First-principles data

[r2SCAN] InAlAsBi (space group R3m), (11-20) surface, 6.7 Å film: surface energy = 0.5 J/m²
[WC] Zn5C2Te (space group P31m), neutral C vacancy, under -2% of biaxial strain in the (0001) plane (on the ordered crystal's own axes), 24-atom cell, from the pure elements: defect formation energy = 0.5 eV
[PBEsol] rhombohedral AlTi3O6 (space group No. 146), neutral vacant titanium site (site 3 of 3), 40-atom cell, from the pure elements: defect formation energy = 1.8 eV
[HSEsol] rhombohedral GeSb2Te4 (space group No. 160), 2D form, 1 layer: computed smallest direct gap = 0.714 eV